{"compound": "Ir", "space_group": "Fm-3m, #225", "system": "C atom adsorption on the (111) surface, stepped (332) slab, no reconstruction, step type: B (close-packed, triangular microfacet), terrace width: 12.5 Å, coverage: 1 C per 8.1 Å of step, site: fcc hollow at step, C–Ir bonds: 2 terrace + 1 step foot", "method": "GGA-PBEsol", "remark": "not checked against measurements; on a coarse k-mesh; may be a saddle", "relative energy (lowest-energy step site set to zero) [eV]": 0.94}
{"compound": "Rh", "space_group": "Fm-3m, #225", "system": "N atom adsorption on the (111) surface, stepped (332) slab, no reconstruction, step type: B (close-packed, triangular microfacet), terrace width: 12.3 Å, coverage: 1 N per 8.0 Å of step, site: fcc hollow at step, N–Rh bonds: 2 terrace + 1 step foot", "method": "GGA-PBEsol", "remark": "not checked against measurements; on a coarse k-mesh; may be a saddle", "relative energy (lowest-energy step site set to zero) [eV]": 0.46}
{"compound": "W", "space_group": "Im-3m, #229", "system": "N atom adsorption on the (110) surface, (5 4 -1) vicinal, unreconstructed, [1-11] step direction, terrace width 11.6 Å, 1 N/8.2 Å of step, N at step with 2 W(foot) + 1 W(terrace) + 1 W(edge) neighbours", "method": "GGA-PBEsol", "remark": "not checked against measurements; on a coarse k-mesh; may be a saddle", "relative energy (lowest-energy step site set to zero) [eV]": 0.39}
{"compound": "Ru", "space_group": "P6_3/mmc, #194", "system": "P atom adsorption on the (0001) surface, unreconstructed vicinal (01-19) surface with alternating A and B steps, mean terrace width 10.5 Å, P in an fcc site at the close-packed B step (triangular microfacet), bound to 2 step-edge and 1 terrace Ru atoms, one P per 8.1 Å of step length", "method": "GGA-PBEsol", "remark": "not checked against measurements; on a coarse k-mesh; may be a saddle", "relative energy (lowest-energy step site set to zero) [eV]": 0.65}